First-principles data

La-Mg-Ni-Sn compound LaMgNiSn₂ (P4/nmm) by r2SCAN meta-GGA → electrons per atom (filled shells, Sn 5s) 1.4, band centre from the Fermi level (filled shells, Sn 5s) -7.64 eV, electrons per atom (filled shells, Sn 5p) 3.2, band centre from the Fermi level (filled shells, Sn 5p) -2.62 eV
C14H14BrN (P-1) by r2SCAN+rVV10 → electrons per atom (filled shells, C 2p) 2.8, band centre from the valence band top (filled shells, C 2p) -4.56 eV, electrons per atom (filled shells, H 1s) 0.7, band centre from the valence band top (filled shells, H 1s) -5.26 eV, electrons per atom (filled shells, N 2p) 3.5, band centre from the valence band top (filled shells, N 2p) -2.67 eV
Ba2InTiO6 (Fm-3m) by r2SCAN meta-GGA → electrons per atom (filled shells, Ti 3d) 2.0, band centre from the Fermi level (filled shells, Ti 3d) -2.69 eV, electrons per atom (filled shells, O 2p) 5.0, band centre from the Fermi level (filled shells, O 2p) -1.67 eV
TmZrSb (thulium zirconium antimonide) (I4/mmm) by r2SCAN meta-GGA → electrons per atom (filled shells, Sb 5p) 3.7, band centre from the Fermi level (filled shells, Sb 5p) -3.39 eV
Gd(OH)₂Cl (P2₁/m) by r2SCAN meta-GGA → electrons per atom (filled shells, H 1s) 0.3, band centre from the valence band top (filled shells, H 1s) -5.29 eV, electrons per atom (filled shells, Cl 3p) 5.5, band centre from the valence band top (filled shells, Cl 3p) -1.37 eV
La₃AgAl₃Ge₂ (lanthanum silver aluminum germanide) (P6̄2m) by r2SCAN meta-GGA → electrons per atom (filled shells, La 5d) 2.2, band centre from the Fermi level (filled shells, La 5d) -2.28 eV, electrons per atom (filled shells, La 4f) 0.2, band centre from the Fermi level (filled shells, La 4f) -1.67 eV, electrons per atom (filled shells, Ag 4d) 9.6, band centre from the Fermi level (filled shells, Ag 4d) -5.77 eV
La-Sc-Pt-Zn compound La₂ScPt₄Zn₃ (P4̄m2) by r2SCAN meta-GGA → electrons per atom (filled shells, Pt 5d) 9.1, band centre from the Fermi level (filled shells, Pt 5d) -3.50 eV, electrons per atom (filled shells, Zn 3d) 9.9, band centre from the Fermi level (filled shells, Zn 3d) -7.39 eV
C₁₅H₁₈O₃S₂ (Cc) by r2SCAN+rVV10 → electrons per atom (filled shells, S 3p) 2.7, band centre from the valence band top (filled shells, S 3p) -4.35 eV
MnHfTaO₆ (manganese hafnium tantalum oxide) (P4₂nm) by r2SCAN+U → electrons per atom (filled shells, O 2p) 5.0, band centre from the valence band top (filled shells, O 2p) -3.48 eV
Ti₂Co₂RhIrSi₂ (P4̄m2) by r2SCAN meta-GGA → electrons per atom (filled shells, Ti 3d) 2.9, band centre from the Fermi level (filled shells, Ti 3d) -3.15 eV, electrons per atom (filled shells, Co 3d) 7.8, band centre from the Fermi level (filled shells, Co 3d) -2.82 eV, electrons per atom (filled shells, Rh 4d) 8.3, band centre from the Fermi level (filled shells, Rh 4d) -4.09 eV
Tl4PaU3S12 (Im-3m) by r2SCAN+rVV10 → electrons per atom (filled shells, U 6d) 2.7, electrons per atom (filled shells, U 5f) 2.9, band centre from the valence band top (filled shells, U 5f) -1.06 eV, electrons per atom (filled shells, S 3p) 4.4, band centre from the valence band top (filled shells, S 3p) -2.05 eV
Ba2Rh4Sb3As (P-4m2) by r2SCAN meta-GGA → electrons per atom (filled shells, Sb 5p) 3.6, band centre from the Fermi level (filled shells, Sb 5p) -3.45 eV, electrons per atom (filled shells, As 4s) 1.7, band centre from the Fermi level (filled shells, As 4s) -11.11 eV, electrons per atom (filled shells, As 4p) 3.7, band centre from the Fermi level (filled shells, As 4p) -3.40 eV
Co-Ni compound Co₇Ni₂ (P3̄1m) by r2SCAN meta-GGA → electrons per atom (filled shells, Co 3d) 7.7, band centre from the Fermi level (filled shells, Co 3d) -2.93 eV, electrons per atom (filled shells, Ni 3d) 8.8, band centre from the Fermi level (filled shells, Ni 3d) -2.38 eV
AgAuSe (Cc) by r2SCAN+rVV10 → electrons per atom (filled shells, Ag 4d) 9.9, band centre from the valence band top (filled shells, Ag 4d) -3.44 eV, electrons per atom (filled shells, Au 5d) 9.6, band centre from the valence band top (filled shells, Au 5d) -3.45 eV, electrons per atom (filled shells, Se 4p) 4.7, band centre from the valence band top (filled shells, Se 4p) -3.07 eV
Y2Ti4Zn3N3 (C2/c) by r2SCAN meta-GGA → electrons per atom (filled shells, Y 4d) 2.2, band centre from the Fermi level (filled shells, Y 4d) -2.39 eV, electrons per atom (filled shells, Ti 3d) 2.7, band centre from the Fermi level (filled shells, Ti 3d) -2.23 eV, electrons per atom (filled shells, Zn 3d) 9.9, band centre from the Fermi level (filled shells, Zn 3d) -7.00 eV
Sr₃AtO₇ (Cm) by r2SCAN meta-GGA → electrons per atom (filled shells, At 6p) 1.5, band centre from the valence band top (filled shells, At 6p) -5.06 eV, electrons per atom (filled shells, O 2p) 5.0, band centre from the valence band top (filled shells, O 2p) -1.63 eV
Ba8Ni2Cu (C2/m) by r2SCAN meta-GGA → electrons per atom (filled shells, Ba 5p) 6.0, band centre from the Fermi level (filled shells, Ba 5p) -14.41 eV, electrons per atom (filled shells, Ni 3d) 9.2, band centre from the Fermi level (filled shells, Ni 3d) -1.38 eV, electrons per atom (filled shells, Cu 3d) 9.9, band centre from the Fermi level (filled shells, Cu 3d) -2.89 eV
Na₃B₅O₈S (P2₁/c) by r2SCAN meta-GGA → electrons per atom (filled shells, B 2p) 1.2, band centre from the valence band top (filled shells, B 2p) -6.41 eV, electrons per atom (filled shells, O 2p) 4.9, band centre from the valence band top (filled shells, O 2p) -4.52 eV, electrons per atom (filled shells, S 3p) 4.9, band centre from the valence band top (filled shells, S 3p) -1.11 eV
Ba4Zn3Ge (Pmm2) by r2SCAN meta-GGA → electrons per atom (filled shells, Ba 5p) 6.0, band centre from the Fermi level (filled shells, Ba 5p) -14.28 eV, electrons per atom (filled shells, Zn 3d) 10, band centre from the Fermi level (filled shells, Zn 3d) -7.25 eV, electrons per atom (filled shells, Ge 4s) 1.8, band centre from the Fermi level (filled shells, Ge 4s) -7.68 eV
Ag₂MnCr₂S₆ (silver manganese chromium sulfide) (C2/m) by r2SCAN meta-GGA → electrons per atom (filled shells, S 3p) 4.7, band centre from the valence band top (filled shells, S 3p) -3.13 eV
FePt5Cu4 (P4/mmm) by r2SCAN meta-GGA → electrons per atom (filled shells, Fe 3d) 6.5, band centre from the Fermi level (filled shells, Fe 3d) -3.54 eV, electrons per atom (filled shells, Pt 5d) 9.1, band centre from the Fermi level (filled shells, Pt 5d) -3.18 eV, electrons per atom (filled shells, Cu 3d) 9.7, band centre from the Fermi level (filled shells, Cu 3d) -2.34 eV
SrNpO₂(SeO₃)₂ (P1̄) by r2SCAN+U → electrons per atom (filled shells, Np 6d) 1.6, band centre from the valence band top (filled shells, Np 6d) -3.59 eV, electrons per atom (filled shells, Np 5f) 3.7, band centre from the valence band top (filled shells, Np 5f) -1.64 eV, electrons per atom (filled shells, Se 4p) 2.1, band centre from the valence band top (filled shells, Se 4p) -4.52 eV
Ru-Ir-Ga compound Ru₅IrGa₆ (Immm) by r2SCAN meta-GGA → electrons per atom (filled shells, Ga 4p) 2.0, band centre from the Fermi level (filled shells, Ga 4p) -4.15 eV
Zr-Ni-Rh-Zn compound ZrNiRhZn (I4̄m2) by r2SCAN meta-GGA → electrons per atom (filled shells, Zr 4d) 3.2, band centre from the Fermi level (filled shells, Zr 4d) -2.86 eV, electrons per atom (filled shells, Ni 3d) 8.9, band centre from the Fermi level (filled shells, Ni 3d) -2.08 eV, electrons per atom (filled shells, Rh 4d) 8.5, band centre from the Fermi level (filled shells, Rh 4d) -2.89 eV